{"compound": "4H-silicon carbide", "space_group": "P63mc", "system": "substitutional magnesium impurity at the silicon site, 4H polytype, charge 0, spin 1, on the quasi-cubic site of Si, about Cs symmetry, nucleus: C with 4 Si at 1.88 to 1.90 Å, 5.47 Å from the atom with the most spin, mean of 2 alike", "method": "PBEsol on HSE06 geometries", "isotropic ¹³C hyperfine coupling a [MHz]": 3.20, "axial ¹³C hyperfine coupling b (A∥ = a + 2b) [MHz]": 4.28, "net spin on the atom (in its Voronoi cell) [electrons]": 0.082}